r2SCAN with HSE06 band edges predicts that nitrogen-site selenium in ordered Sc0.125Al0.875N in Cm (ordered alloy, 2a site coordinated by 4 Al at an average distance of 1.94 Å, under the growth conditions most favorable for this defect, Δμ_Se = -2.47 eV and Δμ_N = -3.05 eV relative to the elemental phases) (remark: the host itself is unstable; the chemical potentials are unsure; not converged with the cell's size; not checked against measurements) has a formation energy with Fermi level at valence band top (charge +1) of -0.93 eV, a formation energy with Fermi level at valence band top (charge -1) of 9.89 eV and a formation energy with Fermi level in mid gap of 1.74 eV.

HSE gives zinc-site antimony in ordered ZnSe0.25S0.75 in P-43m (ordered alloy, chemical potentials referenced to the elemental phases) (remark: not checked against measurements) a formation energy with Fermi level at valence band top (charge -1) of 6.57 eV.